Computed values

monoclinic Ag2PdF5 (space group C2/c, #15) | DFT (r2SCAN) | mean force-constant self-term for Ag: 53 N/m | mean force-constant self-term for Pd: 499 N/m | mean force-constant self-term for F: 99 N/m
CuCo4InSe8 (space group F-43m) | DFT (r2SCAN) | mean force-constant self-term for Cu: 54 N/m | mean force-constant self-term for Co: 214 N/m | mean force-constant self-term for In: 163 N/m | mean force-constant self-term for Se: 165 N/m
tetragonal Si2BAs (space group I-42d, #122) | DFT (r2SCAN) | mean force-constant self-term for Si: 242 N/m | mean force-constant self-term for B: 262 N/m | mean force-constant self-term for As: 228 N/m
hexagonal Mg2Sn3O8 (space group P6_3mc, #186) | DFT (r2SCAN) | mean force-constant self-term for Mg: 151 N/m | mean force-constant self-term for Sn: 440 N/m | mean force-constant self-term for O: 219 N/m
CaTiTeO6 (space group P312) | DFT (r2SCAN) | mean force-constant self-term for Ca: 101 N/m | mean force-constant self-term for Ti: 356 N/m | mean force-constant self-term for Te: 750 N/m | mean force-constant self-term for O: 233 N/m
Lu2Ge2O7 (space group P41212) | DFT (r2SCAN) | mean force-constant self-term for Lu: 247 N/m | mean force-constant self-term for Ge: 582 N/m | mean force-constant self-term for O: 259 N/m
orthorhombic barium metasilicate (space group P2_12_12_1, #19) | DFT (r2SCAN) | mean force-constant self-term for Ba: 90 N/m | mean force-constant self-term for Si: 746 N/m | mean force-constant self-term for O: 293 N/m
cubic AgGaCr4Se8 (space group F-43m, #216) | DFT (r2SCAN) | mean force-constant self-term for Ag: 77 N/m | mean force-constant self-term for Ga: 118 N/m | mean force-constant self-term for Cr: 167 N/m | mean force-constant self-term for Se: 135 N/m
hexagonal Cu4(NH3)(CN2)2 (space group P6_3mc, #186) | DFT (r2SCAN) | mean force-constant self-term for Cu: 142 N/m | mean force-constant self-term for C: 863 N/m | mean force-constant self-term for N: 589 N/m | mean force-constant self-term for H: 268 N/m
orthorhombic Ce2SiO4Te (space group Pbcm, #57) | r²SCAN+U | mean force-constant self-term for Ce: 145 N/m | mean force-constant self-term for Si: 685 N/m | mean force-constant self-term for O: 247 N/m | mean force-constant self-term for Te: 90 N/m
LiNiAsO4 (space group Pnma) | r²SCAN+U | mean force-constant self-term for Li: 50 N/m | mean force-constant self-term for Ni: 184 N/m | mean force-constant self-term for As: 782 N/m | mean force-constant self-term for O: 263 N/m
GaHf3N2 (space group P63/mmc) | DFT (r2SCAN) | mean force-constant self-term for Ga: 98 N/m | mean force-constant self-term for Hf: 233 N/m | mean force-constant self-term for N: 211 N/m
trigonal CaFeTeO6 (space group P312, #149) | r²SCAN+U (remark: Force constants that were fitted to randomly displaced supercells do give a clearly imaginary mode, which these waves may have missed) | mean force-constant self-term for Ca: 99 N/m | mean force-constant self-term for Fe: 384 N/m | mean force-constant self-term for Te: 695 N/m | mean force-constant self-term for O: 221 N/m
rhombohedral Li(O2)4 (space group R-3m, #166) | r²SCAN+rVV10 | mean force-constant self-term for Li: 42 N/m | mean force-constant self-term for O: 341 N/m
monoclinic BiTaF8 (space group P2_1/m, #11) | r²SCAN+rVV10 | mean force-constant self-term for Bi: 217 N/m | mean force-constant self-term for Ta: 729 N/m | mean force-constant self-term for F: 141 N/m
monoclinic CrSbSe4 (space group C2/m, #12) | r²SCAN+rVV10 | mean force-constant self-term for Cr: 162 N/m | mean force-constant self-term for Sb: 162 N/m | mean force-constant self-term for Se: 108 N/m